{"compound": "Hf2BN", "space_group": "Cmcm", "system": "neutral Hf monovacancy (5-fold site), supercell of 32 atoms", "method": "r2SCAN+SOC", "electronic density of states near the Fermi level (within about 0.4 eV) [states/eV per atom]": 0.244}
{"compound": "Ta2VO6", "space_group": "C2/m", "method": "LDA+U", "largest atomic spin magnetic moment [μ_B]": 2.674}
{"compound": "Sc4RhPd2In", "space_group": "R-3m", "system": "Au at the Pd position, 1 in every 8 substituted", "method": "r2SCAN+SOC", "ΔE_sub [eV]": 0.04}
{"compound": "ilmenite nickel titanium oxide", "system": "Ga at the Ti position, 1 in every 8 substituted", "method": "GAM", "remark": "not the ground state", "total magnetic moment per cell [μ_B]": 17, "largest atomic spin magnetic moment [μ_B]": 1.563}
{"compound": "Hf2Sn2S5Se3", "space_group": "Pm", "method": "PET-MAD-S 1.6+D3(BJ) (machine-learned potential)", "compression modulus [GPa]": 34}
{"compound": "RbTlAu2I4(0 0 1)", "space_group": "I222", "system": "t_film = 13.0 Å", "method": "HISS+SOC", "conduction band minimum below the vacuum level [eV]": 3.24}
{"compound": "NaLiBe2P2", "space_group": "P-3m1", "method": "DFT (PBEsol)", "electron effective mass [m₀]": 0.40}
{"compound": "Ba2SrCaSe3S", "space_group": "P1", "method": "MS1", "theoretical VBM–CBM gap [eV]": 2.51}
{"compound": "NbPt2", "space_group": "Immm", "system": "Ni at the Pt position, 1 in every 18 substituted", "method": "r2SCAN meta-GGA", "cell parameter a [Å]": 2.801, "lattice parameter b [Å]": 3.958, "c-axis length [Å]": 8.488, "average bond length at the dopant site (12 nearest neighbors) [Å]": 2.778, "change in cell volume per atom [%]": -0.870}
{"compound": "RhTe6Br3", "space_group": "R-3c", "system": "Se substituting for Br, 1 in 12", "method": "PET-OMat-S+D3(BJ) (machine-learned potential)", "ΔE_sub [eV]": 1.23}
{"compound": "RaN2", "space_group": "C2/c", "method": "DFT (PBEsol)", "formation energy per atom [eV/atom]": -0.54}
{"compound": "WCr2", "system": "(001) film, ca. 13 Å thick", "method": "r2SCAN+SOC", "remark": "doubtful", "electronic density of states near the Fermi level (within about 0.2 eV) [states/eV per atom]": 0.543, "largest atomic spin magnetic moment [μ_B]": 2.622, "largest orbital moment magnitude on any atom [μ_B]": 0.035}
{"compound": "Pd7Cu2", "space_group": "P-31m", "method": "HSE06 hybrid DFT", "electronic density of states near the Fermi level (within about 0.4 eV) [states/eV per atom]": 0.778}
{"compound": "CaRh2Ge2", "space_group": "P4/nmm", "system": "neutral Rh monovacancy (4-fold site), 30-atom cell, chemical potentials of the pure elements", "method": "SG4", "remark": "doubtful: it includes the strain energy of another functional's geometry", "defect formation enthalpy ΔH_f [eV]": 1.89}
{"compound": "Au2GeSb(11-20)", "space_group": "R-3m", "system": "t_film = 7.9 Å", "method": "r2SCAN meta-GGA", "surface energy σ [J/m^2]": 0.63}
{"compound": "HfTa2Nb2(10-11)", "space_group": "R-3m", "system": "t_film = 11.7 Å", "method": "HSE06 hybrid DFT", "remark": "doubtful: it includes the strain energy of another functional's geometry", "surface energy σ [J/m^2]": 2.63}
{"compound": "In2CuMnS4", "space_group": "I-42m", "method": "r2SCAN meta-GGA", "cell parameter a [Å]": 5.727, "c-axis length [Å]": 11.20}
{"compound": "Cd4S3Te", "space_group": "Cm", "method": "r2SCAN meta-GGA", "electron effective mass [m₀]": 0.13}
{"compound": "Ca3Mg2Zn2", "system": "(100) film, about 11 Å thick (on the ordered crystal's own axes)", "method": "DFT (PBEsol)", "work function [eV]": 3.22}
{"compound": "Mn2HfWO8(0 1 0)", "space_group": "Cmmm", "system": "t_film = 10.5 Å", "method": "DFT (PBEsol)", "remark": "not the ground state", "conduction band minimum below the vacuum level [eV]": 5.63}
{"compound": "AcZn2VN4", "space_group": "I-42m", "method": "DFT (PBEsol)", "compression modulus [GPa]": 145}
{"compound": "Y6SbP2S3", "space_group": "C2/m", "system": "Te at the P position, 25% Te doping", "method": "DFT (PBEsol)", "electronic density of states near the Fermi level (within about 0.4 eV) [states/eV per atom]": 0.342}
{"compound": "BaNiGa2", "space_group": "P21/m", "method": "r2SCAN meta-GGA", "lattice parameter b [Å]": 7.092, "c-axis length [Å]": 6.382, "volumetric mass density [g cm⁻³]": 6.355, "mean NN distance [Å]": 2.644, "mean interatomic distance between nickel and its 6 nearest neighbouring atoms [Å]": 2.472}
{"compound": "Ag8Cu", "space_group": "C2/m", "method": "WC", "electronic density of states near the Fermi level (within about 0.2 eV) [states/eV per atom]": 0.259}
{"compound": "Ti17CuAg9", "space_group": "I4mm", "method": "DFT (PBEsol)", "electronic density of states near the Fermi level (within about 0.4 eV) [states/eV per atom]": 0.821}
{"compound": "NbW3S3Se5", "space_group": "P3m1", "system": "Cl at the S position (site 1 of 3), 1 in every 9 substituted", "method": "mTASK", "electronic density of states near the Fermi level (within about 0.4 eV) [states/eV per atom]": 0.282}
{"compound": "Zr3C2O(0 1 0)", "space_group": "C2/m", "system": "t_film = 4.9 Å", "method": "BEEF-vdW", "theoretical VBM–CBM gap [eV]": 0.00}
{"compound": "KI", "space_group": "Fm-3m", "method": "LAK", "theoretical VBM–CBM gap [eV]": 4.51, "experimental value": "band gap 6.17 eV"}
{"compound": "Au3Sn2Sb2", "space_group": "C2/m", "method": "DFT (PBEsol)", "lowest optical phonon frequency at Γ (imaginary shown as negative) [cm-1]": 30.58}
{"compound": "Au14CuGe", "space_group": "Amm2", "system": "neutral Ge-on-Au antisite (site 4 of 7), 32-atom cell, chemical potentials of the pure elements", "method": "DFT (PBEsol)", "defect formation enthalpy ΔH_f [eV]": 0.16}
{"compound": "MgLaNi2As2", "space_group": "P-3m1", "method": "SevenNet-l3i5 (machine-learned potential)", "lowest optical phonon frequency at Γ (imaginary shown as negative) [cm-1]": 88.99}
{"compound": "Ba7Bi3O2", "space_group": "I4/mmm", "system": "neutral Ba monovacancy (site 2 of 3), supercell of 24 atoms", "method": "r2SCAN-L", "electronic density of states near the Fermi level (within about 0.4 eV) [states/eV per atom]": 0.040}